{"formula": "gaseous Al(NEt2)3", "case": "name: tris(diethylamido)aluminium", "xc": "binary-encounter-Bethe (BEB) theory on G0W0 levels//ωB97X-D3(BJ)", "remark": "not checked against measurements", "total electron-impact ionization cross section at 8 eV [Å²]": 0.0213, "total electron-impact ionization cross section at 10 eV [Å²]": 1.08, "total electron-impact ionization cross section at 12 eV [Å²]": 2.39, "total electron-impact ionization cross section at 15 eV [Å²]": 7.14, "total electron-impact ionization cross section at 20 eV [Å²]": 17.7, "total electron-impact ionization cross section at 30 eV [Å²]": 32.8}
{"formula": "gaseous SrCl", "case": "name: strontium monochloride", "xc": "binary-encounter-Bethe (BEB) theory on G0W0 levels//ωB97X-D3(BJ)", "remark": "not checked against measurements", "total electron-impact ionization cross section at 8 eV [Å²]": 1.40, "total electron-impact ionization cross section at 10 eV [Å²]": 2.35, "total electron-impact ionization cross section at 12 eV [Å²]": 3.60, "total electron-impact ionization cross section at 15 eV [Å²]": 5.39, "total electron-impact ionization cross section at 20 eV [Å²]": 7.28, "total electron-impact ionization cross section at 30 eV [Å²]": 8.94}
{"formula": "gaseous Co(NH2)(cod)", "case": "name: amido(1,5-cyclooctadiene)cobalt", "xc": "binary-encounter-Bethe (BEB) theory on Hartree-Fock orbitals with an ωB97M-V threshold", "remark": "not checked against measurements", "total electron-impact ionization cross section at 8 eV [Å²]": 0.261, "total electron-impact ionization cross section at 10 eV [Å²]": 0.886, "total electron-impact ionization cross section at 12 eV [Å²]": 1.83, "total electron-impact ionization cross section at 15 eV [Å²]": 3.93, "total electron-impact ionization cross section at 20 eV [Å²]": 8.49, "total electron-impact ionization cross section at 30 eV [Å²]": 15.7}